Computed values

Crystal  Symmetry  Method  Shear modulus [GPa]  Modulus of elasticity in tension [GPa]
orthorhombic SrCaSi  Pnma  r2SCAN+rVV10  26  63